crystal & system & method & remark & result \\
\hline
the reaction CH3CHCH* → CH2CHCH* + H* on Al-terminated θ-CuAl2(001) & - & harmonic transition-state theory on RPBE//rev-vdW-DF2 & - & 200 °C forward rate constant, log10(k/s⁻¹) 0.7; 300 °C forward rate constant, log10(k/s⁻¹) 2.8; 400 °C forward rate constant, log10(k/s⁻¹) 4.4; log10 of the reverse reaction rate per site in s⁻¹ at unit coverages and 300 °C 6.7 \\
C2H5(ads) → C2H4(ads) + H(ads) on the Mo(110) surface & - & harmonic transition-state theory on RPBE//rev-vdW-DF2 & - & 200 °C forward rate constant, log10(k/s⁻¹) 10.3; 300 °C forward rate constant, log10(k/s⁻¹) 10.8; 400 °C forward rate constant, log10(k/s⁻¹) 11.1; log10 of the reverse reaction rate per site in s⁻¹ at unit coverages and 300 °C 6.2 \\
HN(CH3)2(ads) → CH3NHCH2(ads) + H(ads) on the Ru(0001) surface & - & harmonic transition-state theory on rev-vdW-DF2 & this method missed its lab check on barriers & 200 °C forward rate constant, log10(k/s⁻¹) 7.2; 300 °C forward rate constant, log10(k/s⁻¹) 8.1; 400 °C forward rate constant, log10(k/s⁻¹) 8.8; log10 of the reverse reaction rate per site in s⁻¹ at unit coverages and 300 °C 4.6; log10 of the fraction of gas-phase collisions with the surface that lead to reaction at 300 °C 0.0 \\
NH3* + O* → NH2* + OH* on Ir(111) predosed to 7.8 O per nm² & A = 1.03 nm² & harmonic transition-state theory on r²SCAN+rVV10//rev-vdW-DF2 & the same calculation in rev-vdW-DF2 missed its lab check on clean surfaces' barriers & log10 of the forward reaction rate per site in s⁻¹ at unit coverages and 200 °C 4.6; log10 of the forward reaction rate per site in s⁻¹ at unit coverages and 300 °C 6.2; log10 of the forward reaction rate per site in s⁻¹ at unit coverages and 400 °C 7.3; log10 of the reverse reaction rate per site in s⁻¹ at unit coverages and 300 °C 13.1 \\
BHOC(CF3)(CHC(CF3)(O))_ad → hfac_ad + BH_ad at the rhodium (211) surface & hfac: hexafluoroacetylacetonate & harmonic transition-state theory on r²SCAN+rVV10//rev-vdW-DF2 & the same calculation in rev-vdW-DF2 missed its lab check on barriers; the slab's lower magnetic state isn't used; further bonds break past the saddle & 200 °C forward rate constant, log10(k/s⁻¹) 5.0; 300 °C forward rate constant, log10(k/s⁻¹) 6.4; 400 °C forward rate constant, log10(k/s⁻¹) 7.3; log10 of the reverse reaction rate per site in s⁻¹ at unit coverages and 300 °C 5.2 \\
reaction Hf(N(CH3)2)3N* → Hf(N(CH3)2)3* + N* on Hf/N-terminated HfN(100) & - & harmonic transition-state theory on optB88-vdW//rev-vdW-DF2 & the same calculation in rev-vdW-DF2 missed its lab check on barriers; the program warned about an electronic state & 200 °C forward rate constant, log10(k/s⁻¹) -18.6; 300 °C forward rate constant, log10(k/s⁻¹) -13.2; 400 °C forward rate constant, log10(k/s⁻¹) -9.4; log10 of the reverse reaction rate per site in s⁻¹ at unit coverages and 300 °C 9.4 \\
splitting of CH3C(CH)(CH3)NH2* into co-products CH3C(CH)CH3* and NH2* on the (111) face of copper & - & harmonic transition-state theory on rev-vdW-DF2 & this method missed its lab check on barriers & 200 °C forward rate constant, log10(k/s⁻¹) 2.1; 300 °C forward rate constant, log10(k/s⁻¹) 4.2; 400 °C forward rate constant, log10(k/s⁻¹) 5.6; log10 of the reverse reaction rate per site in s⁻¹ at unit coverages and 300 °C 3.7 \\
surface reaction CH3_ads → CH2_ads + H_ads on RhAl(110), Al/Rh termination & - & harmonic transition-state theory on RPBE//rev-vdW-DF2 & - & 200 °C forward rate constant, log10(k/s⁻¹) 6.5; 300 °C forward rate constant, log10(k/s⁻¹) 7.7; 400 °C forward rate constant, log10(k/s⁻¹) 8.5; log10 of the reverse reaction rate per site in s⁻¹ at unit coverages and 300 °C 9.8 \\
reaction Ti(N(CH3)2)* → Ti(CH3NCH2)* + H* on Si-terminated C49-TiSi2(021) (axes a < c < b) & - & harmonic transition-state theory on rev-vdW-DF2 & this method missed its lab check on barriers; the barrier may be too low, as DFT didn't follow the whole path & 200 °C forward rate constant, log10(k/s⁻¹) 3.2; 300 °C forward rate constant, log10(k/s⁻¹) 4.8; 400 °C forward rate constant, log10(k/s⁻¹) 5.9; log10 of the reverse reaction rate per site in s⁻¹ at unit coverages and 300 °C 6.4 \\
reaction Ni(PF3)4* → Ni(PF3)3* + PF3* on Al/Ni-terminated NiAl(110) precovered with 4.9 Al(CH3) per nm² & A = 1.64 nm² & harmonic transition-state theory on optB88-vdW//rev-vdW-DF2 & the same calculation in rev-vdW-DF2 missed its lab check on clean surfaces' barriers; only an estimate, as no saddle converged & 200 °C forward rate constant, log10(k/s⁻¹) 4.2; 300 °C forward rate constant, log10(k/s⁻¹) 5.5; 400 °C forward rate constant, log10(k/s⁻¹) 6.5; log10 of the reverse reaction rate per site in s⁻¹ at unit coverages and 300 °C -2.0 \\
the reaction SiCl* + H* → HCl* + Si* on Mo/Si-terminated tetragonal MoSi2(110) & - & harmonic transition-state theory on RPBE//rev-vdW-DF2 & only an estimate, as no saddle converged & log10 of the forward reaction rate per site in s⁻¹ at unit coverages and 200 °C 0.2; log10 of the forward reaction rate per site in s⁻¹ at unit coverages and 300 °C 2.4; log10 of the forward reaction rate per site in s⁻¹ at unit coverages and 400 °C 4.0; log10 of the reverse reaction rate per site in s⁻¹ at unit coverages and 300 °C 10.8 \\
Ta(NH3)Cl3_ads → Ta(HCl)(NH2)Cl2_ads on TaN(10-11) (ε phase, N surface termination) & - & harmonic transition-state theory on rev-vdW-DF2 & this method missed its lab check on barriers & 200 °C forward rate constant, log10(k/s⁻¹) -8.7; 300 °C forward rate constant, log10(k/s⁻¹) -5.1; 400 °C forward rate constant, log10(k/s⁻¹) -2.5; log10 k_r (s⁻¹) for the reverse reaction at 300 °C 6.3 \\
elementary step *Ti(NH3)Cl3 → *Ti(HCl)(NH2)Cl2 on the N/Ti-terminated (100) surface of TiN & - & harmonic transition-state theory on rev-vdW-DF2 & this method missed its lab check on barriers; further bonds break past the saddle & 200 °C forward rate constant, log10(k/s⁻¹) -4.2; 300 °C forward rate constant, log10(k/s⁻¹) -1.1; 400 °C forward rate constant, log10(k/s⁻¹) 1.1; log10 k_r (s⁻¹) for the reverse reaction at 300 °C 9.2 \\
reaction Si2H6* → SiH3SiH2* + H* on Si-terminated CoSi2(111) precovered with 5.4 SiCl per nm² & A = 1.12 nm² & harmonic transition-state theory on rev-vdW-DF2 & this method missed its lab check on clean surfaces' barriers & 200 °C forward rate constant, log10(k/s⁻¹) 5.2; 300 °C forward rate constant, log10(k/s⁻¹) 6.3; 400 °C forward rate constant, log10(k/s⁻¹) 7.1; log10 of the reverse reaction rate per site in s⁻¹ at unit coverages and 300 °C 1.8; common logarithm of the reaction probability per surface collision from the gas phase at 300 °C, layer blocking not included -4.9 \\
surface reaction CH3N(C)CH3_ads → CH3N(C)CH2_ads + H_ads on CoAl(110), Al/Co termination & - & harmonic transition-state theory on r²SCAN+rVV10//rev-vdW-DF2 & the same calculation in rev-vdW-DF2 missed its lab check on barriers; the slab's lower magnetic state isn't used & 200 °C forward rate constant, log10(k/s⁻¹) -0.1; 300 °C forward rate constant, log10(k/s⁻¹) 2.2; 400 °C forward rate constant, log10(k/s⁻¹) 3.8; log10 of the reverse reaction rate per site in s⁻¹ at unit coverages and 300 °C 3.4 \\
the reaction cyclo[CH2CH2CH2CH2CH]* → cyclo[CH2CH2CH2CHCH]* + H* on Al/Ir-terminated IrAl(110) & - & harmonic transition-state theory on rev-vdW-DF2 & this method missed its lab check on barriers & 200 °C forward rate constant, log10(k/s⁻¹) 8.6; 300 °C forward rate constant, log10(k/s⁻¹) 9.3; 400 °C forward rate constant, log10(k/s⁻¹) 9.7; log10 of the reverse reaction rate per site in s⁻¹ at unit coverages and 300 °C 1.8 \\
reaction Ru(acac)2(CO)2* → Ru(acac)(CO)2* + acac* on Ru/Si-terminated CsCl-type RuSi(110) & acac: acetylacetonate & harmonic transition-state theory on optB88-vdW//rev-vdW-DF2 & the same calculation in rev-vdW-DF2 missed its lab check on barriers; DFT didn't follow the whole path & 200 °C forward rate constant, log10(k/s⁻¹) 4.7; 300 °C forward rate constant, log10(k/s⁻¹) 6.1; 400 °C forward rate constant, log10(k/s⁻¹) 7.1; log10 of the reverse reaction rate per site in s⁻¹ at unit coverages and 300 °C -7.4; log10 of the fraction of gas-phase collisions with the surface that lead to reaction at 300 °C -5.6 \\
the reaction Co(acac)* → Co* + acac* on Co/Si-terminated CoSi(100) & acac: acetylacetonate & harmonic transition-state theory on RPBE//rev-vdW-DF2 & the saddle has no imaginary mode on a rigid slab; the barrier may be too low, as DFT didn't follow the whole path; a much lower path may exist & 200 °C forward rate constant, log10(k/s⁻¹) 3.8; 300 °C forward rate constant, log10(k/s⁻¹) 5.7; 400 °C forward rate constant, log10(k/s⁻¹) 7.1; log10 of the reverse reaction rate per site in s⁻¹ at unit coverages and 300 °C 9.6 \\
cleavage of fluorine from surface-bound AlHF, with AlH and F both staying adsorbed, on Al3Ti(110) terminated by aluminum & - & harmonic transition-state theory on rev-vdW-DF2 & this method missed its lab check on barriers & 200 °C forward rate constant, log10(k/s⁻¹) 7.6; 300 °C forward rate constant, log10(k/s⁻¹) 8.6; 400 °C forward rate constant, log10(k/s⁻¹) 9.3; log10 of the reverse reaction rate per site in s⁻¹ at unit coverages and 300 °C 11.8 \\
splitting of surface-bound MoONCl3 into surface-bound MoONCl2 and one chlorine adatom on the (001) face of beta-Mo2N terminated by molybdenum and nitrogen & - & harmonic transition-state theory on optB88-vdW//rev-vdW-DF2 & the same calculation in rev-vdW-DF2 missed its lab check on barriers & 200 °C forward rate constant, log10(k/s⁻¹) 10.0; 300 °C forward rate constant, log10(k/s⁻¹) 10.5; 400 °C forward rate constant, log10(k/s⁻¹) 10.9; log10 of the reverse reaction rate per site in s⁻¹ at unit coverages and 300 °C -2.3 \\
reaction Al(CH3CH(CH2)CH3)2* → Al(CH3CH(CH2)CH3)* + CH3CH(CH2)CH3* on Al-terminated RuAl(100) & - & harmonic transition-state theory on rev-vdW-DF2 & this method missed its lab check on barriers & 200 °C forward rate constant, log10(k/s⁻¹) 6.8; 300 °C forward rate constant, log10(k/s⁻¹) 7.9; 400 °C forward rate constant, log10(k/s⁻¹) 8.7; log10 of the reverse reaction rate per site in s⁻¹ at unit coverages and 300 °C 9.7 \\
reaction MoH* + H* → Mo* + H2* on Si-terminated Mo5Si3(110) & - & harmonic transition-state theory on r²SCAN+rVV10//rev-vdW-DF2 & the same calculation in rev-vdW-DF2 missed its lab check on barriers; only an estimate, as no saddle converged & log10 of the forward reaction rate per site in s⁻¹ at unit coverages and 200 °C 2.1; log10 of the forward reaction rate per site in s⁻¹ at unit coverages and 300 °C 4.1; log10 of the forward reaction rate per site in s⁻¹ at unit coverages and 400 °C 5.5; log10 of the reverse reaction rate per site in s⁻¹ at unit coverages and 300 °C 11.5 \\
N2O(ads) → NO(ads) + N(ads) on the Ni(111) surface & - & harmonic transition-state theory on rev-vdW-DF2 & this method missed its lab check on barriers & 200 °C forward rate constant, log10(k/s⁻¹) 9.8; 300 °C forward rate constant, log10(k/s⁻¹) 10.4; 400 °C forward rate constant, log10(k/s⁻¹) 10.9; log10 of the reverse reaction rate per site in s⁻¹ at unit coverages and 300 °C -3.8; log10 of the fraction of gas-phase collisions with the surface that lead to reaction at 300 °C -0.9 \\
cyclo[C(CCH3)CCCHCH]* → cyclo[C(CCH2)CCCHCH]* + H* on Ni/Si-terminated NiSi(111) & - & harmonic transition-state theory on rev-vdW-DF2 & this method missed its lab check on barriers & 200 °C forward rate constant, log10(k/s⁻¹) 4.4; 300 °C forward rate constant, log10(k/s⁻¹) 5.8; 400 °C forward rate constant, log10(k/s⁻¹) 6.8; log10 of the reverse reaction rate per site in s⁻¹ at unit coverages and 300 °C 5.4 \\